Calculated properties

formula & symmetry & system & method & remark & result \\
\hline
clean Ru(0001) & - & reaction RuCpEt(CO)2 → Ru(C5H5)Et(CO)* + CO* (RuCpEt(CO)2 = dicarbonyl(cyclopentadienyl)(ethyl)ruthenium), 1.01 nm² cell, gas at 10 Pa & transition-state theory on rev-vdW-DF2//r²SCAN+rVV10 & this method missed its lab check on sticking probabilities & log10 of the net rate per site in s⁻¹ at 150 °C, ignoring competing reactions 4.2; log10 of the net rate per site in s⁻¹ at 250 °C, ignoring competing reactions 4.2; log10 of the net rate per site in s⁻¹ at 350 °C, ignoring competing reactions 4.1; log10 of the net rate per site in s⁻¹ at 450 °C, ignoring competing reactions 4.1 \\
Al in place of one Rh atom 4.0 Å below the Rh(110) surface & - & - & BEEF-vdW on rescaled rev-vdW-DF2 geometries & the same calculation in rev-vdW-DF2 missed its lab check on pure metals & Al-for-Rh substitution energy vs. solid aluminum and rhodium -1.97 eV \\
atomic F adsorbed on Si(111), with one OH on each top Si atom & - & coverage 0.87 per nm² & rev-vdW-DF2//r²SCAN+rVV10 & not checked against measurements; an idealized termination; a bond of the surface opens & ΔE_ads (negative means binding) -3.90 eV; adsorption energy referenced to half a gas-phase F2 molecule -2.73 eV \\
the gas-phase ion-pair formation e⁻ + SiHFCl2 → SiHFCl⁺ + Cl⁻ + e⁻ & - & - & r²SCAN-D4//ωB97X-D3(BJ) & not checked against measurements & thermodynamic energy threshold E_thr at 0 K 9.37 eV \\
gas-phase dissociation In(EtCp)Me2⁻ (rearranged) → In(EtCp)Me⁻ (rearranged) + CH3 & - & - & ωB97M-V//ωB97X-D3(BJ) & not checked against measurements & dissociation energy (T = 0 K) 1.27 eV \\
gaseous Zr(OH) & - & name: hydroxozirconium & binary-encounter-Bethe (BEB) theory on Hartree-Fock orbitals with an ωB97M-V threshold & not checked against measurements; Hartree-Fock's electronic state may differ from DFT's & total electron-impact ionization cross section at the peak 7.91 Å²; electron kinetic energy at the ionisation cross-section peak (E_peak) 54 eV \\
gas-phase dissociative ionization e⁻ + RhMe(CO)2 → Rh(CO)2⁺ + CH3 + 2 e⁻ & - & - & B2GP-PLYP-D3(BJ)//ωB97X-D3(BJ) & not checked against measurements; a ground state's spin is unsure & thermodynamic energy threshold E_thr at 0 K 10.26 eV \\
wurtzite BeO & - & interstitial zinc (Zn_{i}) & r²SCAN & - & closest zinc–oxygen distance, charge state 0 1.89 Å; closest zinc–oxygen distance, charge state -2 1.89 Å; closest zinc–oxygen distance, charge state -3 1.93 Å; closest zinc–oxygen distance, charge state -4 1.95 Å \\
In-Ga-Zn oxide (amorphous, 1:1:4 metal atomic ratio) & - & Zn atom (bonded to 4 O; 2.89 Å from the defect) at interstitial H (charge -1; as H on metal; nearest metals Ga at 1.6 Å, Zn at 2.6 Å, Zn at 2.9 Å, Zn at 3.0 Å and Zn at 3.0 Å) & HSE06 on r²SCAN geometries & such values missed their lab check; a learned potential made the glass; usually not the lowest form at this charge & nuclear quadrupole coupling constant C_Q of ⁶⁷Zn 14.9 MHz \\
a-InZnO (In:Zn = 5:1) & - & In atom (bonded to 6 O; 3.56 Å from the defect) at interstitial H (charge -1; as a hydroxyl; nearest metals In at 2.7 Å, In at 2.8 Å, In at 2.8 Å, In at 2.8 Å and In at 2.9 Å) & r²SCAN & not checked against measurements; a learned potential made the glass; metals trap two of the electrons, and in HSE06 such forms are almost never as stable as charge +1; includes a lasting rearrangement of the glass; without the cell's charged background, about 0.2 eV higher per unit of positive charge; with the core hole its sign may differ & In 1s binding energy shift without final-state effects, relative to the In average in the defect-free film -0.09 eV; initial-state In 1s core-level binding energy shift relative to the same atom in the defect-free structure 0.07 eV \\
gas-phase reaction ZrEt3 → ZrEt2 + Et & - & - & a collision-limit estimate on ωB97M-V//PBE0-D3(BJ) & not checked against measurements; a ground state's spin is unsure & upper-bound log10 k(p→∞) at 200 °C, with k in s⁻¹ -12.2; upper-bound log10 k(p→∞) at 300 °C, with k in s⁻¹ -6.9; upper-bound log10 k(p→∞) at 400 °C, with k in s⁻¹ -3.1 \\
free-standing fluorite (Fm-3m) CeO2(100) slab with 6 cation layers & - & bare & r²SCAN+rVV10 & not checked against measurements & d_1,2 (cation layers numbered from the surface, mean of both surfaces) 2.748 Å; d_2,3 (cation layers numbered from the surface, mean of both surfaces) 2.724 Å; d_3,4 (cation layers numbered from the surface, mean of both surfaces) 2.719 Å \\
the bcc W(110) / about 10 Å of melt-quenched W5Si3 / bcc W(110) junction & - & the lowest in energy of 3 small samples, listed from the bottom up, close-packed rows parallel & PBEsol & the same calculation in r2SCAN missed its lab check; a learned potential made the glass; the film has at least partly crystallized & unrelaxed work of separation at the weakest rigid cut 5.22 J m-2; work of separation after relaxation at the weakest rigid cleavage plane 4.19 J m-2; W_sep (rigid), lower W to W5Si3 6.48 J m-2; W_sep (rigid), W5Si3 to upper W 5.96 J m-2 \\
anatase TiO2 & I41/amd & Ir on Ti's site & r²SCAN & - & closest iridium–oxygen distance, charge state -1 2.00 Å; iridium displacement from the lattice site in the -1 charge state 0.01 Å \\
interstitial hydrogen near the interface between amorphous ZrO2 and the underlying amorphous Al2O3 & - & 5.8 Å into the amorphous ZrO2 from interface 2, bonded to 1 O at charge +1, bonded to 2 Zr at charge -1 & TASK & one site in one model; the H stays a proton, with its electrons on the stack's own atoms; the same calculation in HSE06 missed its lab check & effective Hubbard correlation energy U of the defect at charge 0 -1.75 eV \\
(Mg, Hf)-codoped w-GaN with Mg on 8.33% and Hf on 8.33% of cation sites & - & stress-free, one quasi-random Ga40Mg4Hf4N48 cell, single domain & r²SCAN & not checked against measurements & elastic stiffness coefficient c11 (Voigt notation) 321 GPa; elastic stiffness coefficient c12 (Voigt notation) 131 GPa; elastic stiffness coefficient c13 (Voigt notation) 103 GPa; elastic stiffness coefficient c33 (Voigt notation) 320 GPa; elastic stiffness coefficient c44 (Voigt notation) 87 GPa \\
a-GaZnO (Ga:Zn = 5:1) & - & O atom (bonded to 3 Ga; 2.79 Å from the defect) at an O vacancy holding one H (charge +1; as H on metal; the missing O was bonded to 3 Ga; nearest metals Ga at 1.7 Å, Ga at 1.8 Å, Ga at 2.2 Å, Ga at 3.5 Å and Ga at 3.5 Å) & r²SCAN & such values missed their lab check; a learned potential made the glass & ¹⁷O C_Q 4.89 MHz; ηQ 0.27 \\
amorphous In-Ga-Zn oxide (In:Ga:Zn = 1:4:1) & - & Zn atom (neighbours O at 1.94, 1.95, 2.26 and 2.36 Å; H at 1.58 Å; nearest metal Ga at 2.92 Å; 1.58 Å from the defect) at interstitial H (charge -1; as H on metal; nearest metals Zn at 1.6 Å, Ga at 1.8 Å, Ga at 2.7 Å, Ga at 3.4 Å and Ga at 3.4 Å) & r²SCAN & such values missed their lab check; a learned potential made the glass; usually not the lowest form at this charge & nuclear quadrupole coupling constant C_Q of ⁶⁷Zn 28.0 MHz; ηQ 0.66 \\
Mo & Im-3m, #229 & Si on Mo's site at the 1/2⟨111⟩ 71° mixed dislocation, Burgers vector 1/2⟨111⟩, line along ⟨111⟩, glide plane (110), one defect per 8.1 Å of line & PBEsol & - & nearest-neighbor distance of Si in the bulk 2.71 Å; net charge on the silicon atom from Löwdin population analysis, in the bulk -0.34 e \\
bare amorphous InGaZnO4 & - & - & r²SCAN on r²SCAN+rVV10 geometries & one small patch, and a learned potential made the glass & ion-clamped dielectric constant in the middle of a thin slab, in the out-of-plane direction 4.2 \\
a single Co adatom on bare α-quartz SiO2(0001), closed by siloxane bridges & - & - & HSE06+D3(BJ)//r²SCAN+rVV10 & the same calculation in r2SCAN+rVV10 missed its lab check on metal adatoms & adsorption energy referenced to the isolated gas-phase atom (negative if bound) -0.193 eV \\
an isolated pair of neutral Rb and Rh atoms & - & lowest electronic state found, head-on collision, by centre-of-mass energy & scalar-relativistic PBE0 & not checked against measurements & closest-approach distance at 1 eV 1.896 Å; closest-approach distance at 3 eV 1.781 Å; closest-approach distance at 10 eV 1.595 Å; closest-approach distance at 30 eV 1.384 Å; closest-approach distance at 100 eV 1.130 Å; closest-approach distance at 300 eV 0.905 Å \\
fragmentation of adsorbed CHCC into CH and C2 adspecies on Al-terminated Al3Ta(110) & - & - & rev-vdW-DF2 & not checked against measurements & ΔE_rxn (species adsorbed separately) 1.35 eV \\
a 5-atom Bi cluster on graphene & - & unreacted with the surface & PBEsol & the same calculation in r2SCAN+rVV10 missed its lab check & energy of the heaped or upright form less the flat-lying form -1.11 eV \\